DFT results

[DFT-HSE06] Ge₃Sn (space group No. 160): electronic DOS in a window of about ±0.2 eV centered on the Fermi energy = 0.017 states/eV per atom
[N12] intermetallic PdPtAgZn (space group No. 139): cell volume per atom = 15.0 Å³/atom